The (100) face of PtNi3 [C2/m, No. 12] (8.5 Å film) was studied in SevenNet-0 (machine-learned potential), where its specific surface energy equals 1.71 J/m².

MoSSe [P-3m1, No. 164] was studied in PBE+D3(BJ), where its lattice constant a equals 3.211 Å and its cell length c equals 12.40 Å.